Computed values

Formula	System	Method	Remark	Result
normal-density amorphous SiO2 generated by bond switching	one Kr atom, most stable location in one simulation box, center-to-nearest-atom distance in undisturbed glass: 2.85 Å, shortest contact: Kr···O 3.00 Å	r²SCAN on r²SCAN+rVV10 geometries	not checked against measurements; the glass is a bond-switching model	solution energy E_sol (gas-phase reference, negative = bound) 0.14 eV
gaseous MnH(CO)	name: carbonylhydridomanganese	ωB97M-V//ωB97X-D3(BJ)	spin-contaminated	energy change of the anion on relaxation from the neutral geometry -0.03 eV
1L-GeSe in the SnS-type phase	non-polar counterpart constrained to the polar unit cell, with +4% strain applied biaxially	PBEsol	not checked against measurements	energy measured from that of the polar phase 105.12 meV per 4-atom cell
the product complex of the gas-phase reaction MoOF4 + Si(OH)3(Si(OH)3) → MoO(Si(OH)3)F3 + SiF(OH)3	singlet; second reactant: a molecular model of an oxygen vacancy, which is an Si-Si bond; surface modeled: silica	ωB97X-D3(BJ)	-	separation of the silicon and fluorine atoms between which the reaction forms a bond 1.59 angstrom; Mayer bond order of the Si–F bond formed in the reaction 1.13
[Co(C4H2O4)(H2O)5](aq)	octahedral, quartet, ligand bound by 1 carboxyl O; ligand, in any protonation state: maleate	ωB97M-V/SMD//B3LYP-D4 with no outer waters	-	IAO charge on Co 1.42 e; intrinsic atomic orbital charge on the maleate ligand -1.62 e; average H2O ligand charge (IAO) 0.04 e; net atomic charge of the most positive H from IAO population analysis 0.435 e; spin density condensed to the cobalt atom 2.79
gaseous VS2	name: vanadium disulfide	PBE0-D3(BJ)//ωB97X-D3(BJ)	not checked against measurements	adiabatic IP (cation undergoes rearrangement) 7.37 eV; EA_v 2.39 eV; adiabatic electron affinity (EA_a) 2.69 eV
c-silicon	(S_{Si}–C_{i}) defect complex, spin magnetic moments of 1 and 0 μB in charge states +1 and 0, respectively	r2SCAN	the same atoms are lower as another defect; one charge would lose its carrier to a band; this method missed its lab check	E(0/1+) - E_VBM -0.02 eV; E_CBM - E(0/1+) 0.79 eV
CO/β-Si3N4(0001) adsorption system with site densities of 6.0 per nm² for NH2 and 6.0 per nm² for NH	non-dissociative adsorption, θ = 0.67 nm⁻²	r²SCAN+rVV10	not checked against measurements; at best metastable, as a reacted form is lower in r2SCAN+rVV10	adsorption energy (negative if bound) -0.17 eV
interstitial C at the (112)[1-10] symmetric tilt grain boundary in C11b WSi2	one solute atom per 0.82 nm²	PBEsol	not checked against measurements	minimum segregation energy over all sites, referenced to an interstitial site in bulk WSi2 (negative = attractive) -2.31 eV
N on O's site in amorphous In-Ga-Zn oxide (In:Ga:Zn = 1:2:1)	at an O site originally bonded to Ga at 1.82 Å, Ga at 1.85 Å, Ga at 2.09 Å, Fermi level at the conduction band minimum, against ½N2 and ½O2	r2SCAN	a learned potential made the glass; not checked against measurements, and a related check on crystals missed; a single hole may be bound too weakly; one site in one model; includes a lasting rearrangement of the glass	formation energy of the defect in the 0 charge state 4.26 eV
low-density a-InGaZnO4 model with ρ = 5.53 g·cm⁻³	Zn atom (bonded to 4 O; 3.55 Å from the defect) at an O vacancy (charge +2; the missing O was bonded to 1 In and 2 Ga; nearest metals In at 2.3 Å, Ga at 2.5 Å, Zn at 2.9 Å, Ga at 3.1 Å and Ga at 3.5 Å)	r2SCAN	such values missed their lab check; a learned potential made the glass	⁶⁷Zn C_Q -12.0 MHz; electric-field-gradient (EFG) asymmetry η 0.71
bare Cu(111)	reaction HfCp(NMe2)3 → Hf(C5H5)(NMe2)2* + NMe2* (HfCp(NMe2)3 = (cyclopentadienyl)tris(dimethylamido)hafnium) at a full inhibitor layer of butanethiol (bound by BuSH → C4H9S* + ½ H2; 6.1 per nm²), 1.48 nm² cell, gas at 10 Pa	transition-state theory on optB88-vdW//r²SCAN+rVV10	not checked against measurements; a surface atom is drawn up, over an unknown barrier; from a constrained structure, not a true saddle; includes a rearrangement of the surface; the inhibitors move aside, over an unknown barrier; with estimated vibrations	k_B T² d ln k/dT for the reaction from the adsorbed state at 250 °C 2.39 eV; log10 of the rate constant from the adsorbed state in s⁻¹ at 250 °C -13.2; log10 γ (γ = reaction probability per collision) at 250 °C -26.5
diamond (carbon)	Na_{C}, minimum-energy configuration at every charge state	DD-r²SCAN	the spin is unsure	ΔV_rel (q = -1, E_F = E_V) 10.5 Å³; V_rel (q = -1, E_F = CBM) 9.7 Å³; biaxial strain coefficient of the defect formation energy ((001) plane, tensile positive), lowest value over all orientations, charge state -1, Fermi energy at the valence-band edge -584 meV/%; maximum dE_f/dε over defect orientations for biaxial tensile strain in the (001) plane, q = -1, E_F at the VBM -533 meV/%; minimum ∂E_form/∂ε over orientations, uniaxial tension along [110] with lateral relaxation, charge state -1, Fermi level at E_v -300 meV/%; maximum strain derivative of the defect formation energy over orientations, uniaxial tension along [110], charge state -1, Fermi level at the VBM -264 meV/%
the reaction CH3C(CH3)OH* → CH3C(CH3)O* + H* on Ni(111)	-	optB88-vdW//rev-vdW-DF2	not checked against measurements	ΔE of reaction with adsorbates at infinite separation -0.51 eV
amorphous indium zinc oxide with an atomic In:Zn ratio of 1:2	O atom (bonded to 3 Zn; 3.77 Å from the defect) at interstitial H (charge -1; as a hydroxyl; nearest metals Zn at 2.5 Å, Zn at 2.5 Å, In at 2.5 Å, Zn at 2.6 Å and Zn at 2.8 Å)	HSE06 on r²SCAN geometries	such values missed their lab check; a learned potential made the glass; metals trap two of the electrons, and in HSE06 such forms are almost never as stable as charge +1; the sign means little, as η is near 1	electric quadrupole coupling constant C_Q of the O-17 nucleus 3.16 MHz
gas-phase reaction SiH2F2 → SiF2 + H2	-	ωB97M(2)//PBE0-D3(BJ)	the same calculation in ωB97M-V missed its lab check on main-group barriers	enthalpy barrier at 298 K for one step 367.6 kJ/mol
monoclinic hafnium dioxide	(C_{O}–C_{O}) defect complex, charge -1, at a 4-fold site of O and a 3-fold site of O, C1 symmetry, atom: the other of the defect's two C, with 1 C and 3 Hf as neighbours	r2SCAN	-	Einstein wavenumber ν̃_E in the stiffest direction with the remaining atoms held fixed 849 1/cm; ν̃_E (intermediate-stiffness axis, all other atoms fixed) 749 1/cm; lowest principal Einstein frequency of the atom with the rest of the lattice held fixed 384 1/cm
gaseous ScH⁻	doublet, anion of: scandium monohydride	ωB97X-D3(BJ)	-	Sc–H interatomic distance 1.977 angstrom
CH2CHCH2_ad on the CoSi(100) facet terminated by both Co and Si and already bearing SiCl at a surface density of 8.5 nm⁻²	simulation cell of 1.17 nm² in the surface plane	RPBE//rev-vdW-DF2	the same calculation in rev-vdW-DF2 missed its lab check on clean surfaces; the program warned about an electronic state; an adsorbed state may be short-lived; the search may have missed a lower arrangement of the layer	formation energy referenced to gas-phase CH4 and H2 4.61 eV
H solute occupying an interstitial site at a Σ75 (3 -4 0)/(2 -11 10) asymmetric boundary in bcc Mo, θ = 52.2°	number 2 of 210 candidate sites, most stable first, ranked by a machine-learned force field, solute areal density 0.67 nm⁻²	r²SCAN + Landauer transport	this method missed its lab check on pure metals' clean boundaries	excess specific resistance relative to the clean boundary 0.011 fΩ m²; Sharvin-corrected specific resistance 0.955 fΩ m²; average probability that an electron coming from the (3 -4 0) grain is reflected 53.3 %; average probability that an electron coming from the (2 -11 10) grain is reflected 52.6 %; area-normalized Landauer conductance 0.5542 ×10¹⁵ S/m²
amorphous gallium zinc oxide with an atomic Ga:Zn ratio of 1:1	Zn atom (neighbours O at 1.88, 1.94, 1.99 and 2.17 Å; nearest metal Zn at 2.91 Å; 2.65 Å from the defect) at an O vacancy (charge +2; the missing O was bonded to 2 Ga and 1 Zn; nearest metals Zn at 2.7 Å, Ga at 2.7 Å, Ga at 3.1 Å, Zn at 3.7 Å and Ga at 3.8 Å)	HSE06 on r²SCAN geometries	such values missed their lab check; a learned potential made the glass	⁶⁷Zn C_Q 28.9 MHz; electric-field-gradient (EFG) asymmetry η 0.55
S_Al defect 2.5 Å beneath the Al/Sc-terminated (111) surface of Al3Sc	-	rev-vdW-DF2	-	vertical position of S above the clean surface's outermost atoms -2.55 angstrom; off-centre displacement of the sulfur atom 0.13 angstrom; nearest-neighbor S–Sc distance 2.58 angstrom; nearest-neighbor S–Al distance 2.88 angstrom; q_Bader(S) -1.36 e; maximum host-atom displacement 0.36 angstrom
bare tungsten(110)	reaction Hf(MeCp)2Me(OMe) → C14H19HfO* + H* (by C-H scission; Hf(MeCp)2Me(OMe) = methoxo(methyl)bis(methylcyclopentadienyl)hafnium), lateral cell area: 1.13 nm²	RPBE//r²SCAN+rVV10	not checked against measurements	energy change of reaction from isolated reactants to adsorbed products -0.22 eV
reaction Nb(CH3O)2* + H* → Nb(CH3O)* + CH3OH* on Si-terminated NbSi2(10-12)	-	harmonic transition-state theory on optB88-vdW//rev-vdW-DF2	the same calculation in rev-vdW-DF2 missed its lab check on barriers; a lower path, on which other bonds change too, may exist; only an estimate, as no saddle converged	lg(k_f/s⁻¹) at 200 °C, site-normalised, unit coverages -8.8; lg(k_f/s⁻¹) at 300 °C, site-normalised, unit coverages -5.0; lg(k_f/s⁻¹) at 400 °C, site-normalised, unit coverages -2.3; log₁₀(k_−1/s⁻¹), reverse step, per site with θ = 1 for each reacting adsorbate, T = 300 °C 4.2
first intermediate in the aqueous cleavage of the Si-O bond of SiF3-OSi(OH)3 (a cluster model of SiO2) by water (helped by H2PO4⁻)	3 further explicit waters, etchant at 1 mol/L, associative path; at this point: adduct	B3LYP-D4/C-PCM	-	Si-O bond distance (bond to the leaving group) 1.629 angstrom
aqueous conversion of [Ni(SO4)(H2O)5] (octahedral, triplet, ligand bound by 1 sulfuryl O) to [Ni(SO4)(H2O)4] (octahedral, triplet, ligand bound by 2 sulfuryl O)	balanced by liquid water; ligand, in any protonation state: sulfate	PBE0-D3(BJ)/SMD//B3LYP-D4 with no outer waters	not checked against measurements	standard Gibbs energy difference (products − reactants) at 25 °C 16.3 kJ/mol
dissociation of adsorbed SiClI into SiI* and Cl* on Si-terminated TaSi2(10-12)	-	optB88-vdW//rev-vdW-DF2	the same calculation in rev-vdW-DF2 missed its lab check	barrier height from the adsorbed reactant to the transition state 0.36 eV
amorphous indium zinc oxide with an atomic In:Zn ratio of 2:1	O atom (bonded to 3 In; 3.28 Å from the defect) at an O vacancy holding one H (charge +1; as H on metal; the missing O was bonded to 3 In; nearest metals In at 2.0 Å, In at 2.1 Å, In at 2.8 Å, In at 3.3 Å and In at 3.7 Å)	LAK on r²SCAN geometries	such values missed their lab check; a learned potential made the glass	electric quadrupole coupling constant C_Q of the O-17 nucleus 3.85 MHz
a single Cl adatom on bare NiSi(010), in the setting Pnma, whose b is the shortest axis	-	r²SCAN+rVV10	this method missed its lab check on barriers; probably depends on the cell's size; the thin slab distorts; the surface is metastable, as it has a lower form	adatom migration barrier for hopping in the most favorable direction 0.475 eV; ΔE_hop, second easiest direction 0.937 eV
CH3C(C)C(CH2)O* + O* -> CH3C(C)C(CH)O* + OH* on Ru (0001)	-	r²SCAN+rVV10//rev-vdW-DF2	the same calculation in rev-vdW-DF2 missed its lab check	energy barrier measured from the isolated adsorbed reactants 2.05 eV
β-Ga2O3 film (C2/m phase, (100) orientation, free-standing, 6 cation layers)	indexed using lattice parameters 12.2, 3.0 and 5.8 Å, 2×1 simulation cell, 4 HF per 35 Å² added to each of the two surfaces	r²SCAN+rVV10	not checked against measurements	mean QTAIM charge of surface O with 3 nearest-neighbour cations -1.28 e; average metal–H2O bond length of surface μ_1-H2O 1.98 angstrom; mean net Bader charge of H2O attached to 1 cation at the surface 0.10 e
surface reaction CHNH2(ad) → NH2(ad) + CH(ad) on Si-terminated TiSi2(021) (C49 phase, axis order a < c < b)	-	rev-vdW-DF2	not checked against measurements	ΔE of reaction with adsorbates at infinite separation -1.59 eV